Computed values

[DFT (r2SCAN)] CoGeU (#62), (101) surface plane: adsorption energy of intact H₂O (r²SCAN) = -0.81 eV
[DFT (r2SCAN)] N₂Zr₃ (#71), (100) surface plane: adsorption energy of intact H₂O (r²SCAN) = -0.87 eV
[DFT (r2SCAN)] L12 InPt₃ (#221), (111) surface plane: adsorption energy of intact H₂O (r²SCAN) = -0.35 eV
[DFT (r2SCAN)] Cu₂HfSn (#225), (110) surface plane: adsorption energy of intact H₂O (r²SCAN) = -1.04 eV
[DFT (r2SCAN)] L12 ScGa3 (Pm-3m), (111) surface: adsorption energy of intact H₂O (r²SCAN) = -0.73 eV
[DFT (r2SCAN)] CrB-type BTa, (010) surface plane: adsorption energy of intact H₂O (r²SCAN) = -1.14 eV
[DFT (r2SCAN)] GdIn (#123), (110) surface plane: adsorption energy of intact H₂O (r²SCAN) = -0.87 eV
[DFT (r2SCAN)] 211 MAX phase AlCNb₂, (0001) surface plane: adsorption energy of intact H₂O (r²SCAN) = -0.74 eV
[DFT (r2SCAN)] NP-LaPdSn, (101) surface plane: adsorption energy of intact H₂O (r²SCAN) = -0.96 eV
[DFT (r2SCAN)] Ta (#229), (211) surface plane: adsorption energy of intact H₂O (r²SCAN) = -0.94 eV
[DFT (r2SCAN)] gamma-AgMgSb, (100) surface plane: adsorption energy of intact H₂O (r²SCAN) = -0.81 eV
[DFT (r2SCAN)] Hf₃NTi (#12), (11-1) surface plane: adsorption energy of intact H₂O (r²SCAN) = -1.10 eV
[DFT (r2SCAN)] Co₃Hf₂Ni₄ (#12), (001) surface plane: adsorption energy of intact H₂O (r²SCAN) = -0.74 eV
[DFT (r2SCAN)] AlHfTi (#164), (11-20) surface plane: adsorption energy of intact H₂O (r²SCAN) = -0.92 eV
[DFT (r2SCAN)] Co₃FeNi₃ (#176), (0001) surface plane: adsorption energy of intact H₂O (r²SCAN) = -0.49 eV
[DFT (r2SCAN)] NiRh₃Zn₄ (#123), (110) surface plane: adsorption energy of intact H₂O (r²SCAN) = -0.41 eV
[DFT (r2SCAN)] CN₃Zr₄ (#166), (01-18) surface plane: adsorption energy of intact H₂O (r²SCAN) = -0.74 eV
[DFT (r2SCAN)] Pd₁₃Te₂ (#2), (010) surface plane: adsorption energy of intact H₂O (r²SCAN) = -0.49 eV
[DFT (r2SCAN)] SrCu2Al3 (Cmcm), (110) surface: adsorption energy of intact H₂O (r²SCAN) = -0.89 eV
[DFT (r2SCAN)] SbSc₃Te₃ (#11), (001) surface plane: adsorption energy of intact H₂O (r²SCAN) = -0.92 eV
[DFT (r2SCAN)] FeIr₂ (#71), (110) surface plane: adsorption energy of intact H₂O (r²SCAN) = -0.55 eV
[DFT (r2SCAN)] Ba₂NiO₆W (#225), (111) surface plane: adsorption energy of intact H₂O (r²SCAN) = -0.77 eV
[DFT (r2SCAN)] Bi₂TeZr₃ (#63), (010) surface plane: adsorption energy of intact H₂O (r²SCAN) = -1.33 eV
[DFT (r2SCAN)] N₃Y₂Zr₂ (#12), (31-1) surface plane: adsorption energy of intact H₂O (r²SCAN) = -0.73 eV
[DFT (r2SCAN)] MoIr3 (P63/mmc), (0001) surface: adsorption energy of intact H₂O (r²SCAN) = -0.81 eV
[DFT (r2SCAN)] Cu₄Ge₂Zr₃ (#189), (11-21) surface plane: adsorption energy of intact H₂O (r²SCAN) = -1.14 eV
[DFT (r2SCAN)] Nb3C (Pmmn), (010) surface: adsorption energy of intact H₂O (r²SCAN) = -1.15 eV
[DFT (r2SCAN)] GaMn₃V₂ (#164), (11-20) surface plane: adsorption energy of intact H₂O (r²SCAN) = -0.78 eV
[DFT (r2SCAN)] Pd5PbSi (P4/mmm), (001) surface: adsorption energy of intact H₂O (r²SCAN) = -0.41 eV
[DFT (r2SCAN)] CoSnU (#189), (11-21) surface plane: adsorption energy of intact H₂O (r²SCAN) = -0.77 eV
[DFT (r2SCAN)] Ti2ReB2 (P4/mbm), (201) surface: adsorption energy of intact H₂O (r²SCAN) = -0.91 eV
[DFT (r2SCAN)] stannite Cu2HgSiTe4 (I-42m), (102) surface: adsorption energy of intact H₂O (r²SCAN) = -0.75 eV